At the HSE06 on r²SCAN geometries level, an O atom (bonded to 1 In, 1 Ga and 1 Zn; to 1 In, 1 Ga and 2 Zn without the defect; 2.65 Å from the defect) at interstitial H (charge -1; as H on metal; nearest metals Zn at 1.6 Å, Ga at 2.4 Å, Ga at 2.6 Å, Zn at 3.3 Å and Zn at 3.4 Å) in amorphous InGaZnO4 generated with a cooling rate of 270 K/ps (remark: such values missed their lab check; a learned potential made the glass; usually not the lowest form at this charge; includes a lasting rearrangement of the glass) shows a quadrupole coupling C_Q of ¹⁷O of 5.41 MHz.